DFT results

Within r²SCAN+rVV10//rev-vdW-DF2, *MoHO$_2$Br → *MoO$_2$Br + *H over Mo(110) (remark: this method puts whole depositions too far uphill) is found to have a reaction energy (each species adsorbed separately) of -0.18 eV.
the reaction MoCl* → Mo* + Cl* on Si-terminated hexagonal MoSi2(10-11) was studied in RPBE//rev-vdW-DF2 (remark: this method puts whole depositions too far uphill), where its reaction energy (each species adsorbed separately) equals 1.01 eV.